First-principles data

crystal; symmetry; case; method; remark; result; measured
rhombohedral Cr3GaTiSe8; R3m, #160; neutral Cr vacancy (V_Cr), 26-atom cell, chemical potentials of the pure elements; HSE06; doubtful: it includes the strain energy of another functional's geometry; E_form 4.76 eV; -
triclinic Cs4IrS3O; P1, #1; -; PBEsol; not the ground state; volume 31.1 Å3/atom; -
monoclinic InAl2P3; C2/m, #12; -; PBEsol; doubtful; hole effective mass m_h* harmonically averaged over directions 0.331 m_0; -
cubic K2NiF6(110) surface; Fm-3m, #225; 11.4 Å thick; HSE06; -; calculated E_g^dir 4.472 eV; -
Cu3AgZn2Si2Te8; C2; -; PBEsol; -; enthalpy of formation -0.12 eV per atom; -
2H-ScCuO2; P6_3/mmc, #194; substitutional vanadium on the Sc site, sublattice concentration 1/8; r²SCAN; doubtful: the run may have ended in a false, metastable or unconverged electronic or spin state; largest atomic spin magnetic moment 1.699 Bohr magnetons; -
IrCoCuAl; -; film, in (110) orientation,, approximately 8 Å thick; PBEsol; -; work function Φ 4.90 eV; -
monoclinic Sc2BiSbTe6; Pm, #6; -; r²SCAN+D3(BJ); -; volume 31.6 Å3/atom; -
tetragonal Sr2RhPtN; P4/mmm, #123; -; PBEsol; -; "elastic stiffness constant C33 354.6 GPa; elastic stiffness constant C44 24.05 GPa; ν_H 0.298"; -
Nb3Ge2; P4/mbm; -; PET-OMat-S (machine-learned potential); -; "G_H 62.61 GPa; polycrystalline Young's modulus (Hill) 167.7 GPa; elastic stiffness constant C11 226.2 GPa; elastic stiffness constant C12 182.6 GPa; elastic stiffness constant C13 127.1 GPa; elastic stiffness constant C33 243.7 GPa"; -
Mn2Fe; C2/c; (001) surface, 5.9 Å film; r²SCAN; doubtful; average DOS within approximately ±0.2 eV of the Fermi level 1.693 states/eV per atom; -
tetragonal Cs2YbBr4; I4/mmm, #139; -; PBEsol; -; effective mass of electrons 0.34 m_0; -
monoclinic MgSn5Te6(010) surface; C2/m, #12; 6.6 Å thick; r²SCAN; -; surface energy γ 0.44 J/m²; -
rhombohedral Cu2MoBr6; R-3, #148; isolated sheet, 1L; HSE03; -; magnetic moment 0.22 μ_B/atom; -
chalcopyrite CdSiAs2; I-42d, #122; substitutional Mo on the Cd site (Mo_Cd), Mo doping level: 10%; LDA; doubtful; calculated widest DOS gap near the Fermi level E_F 0.330 eV; undoped CdSiAs2 (chalcopyrite, I-42d): band gap = 1.55 eV (at Γ)
pyrite-type GeN2(110) surface; Pa-3, #205; 8.3 Å thick; MS-B86bl; doubtful: the cell isn't fully relaxed; work function Φ 4.81 eV; -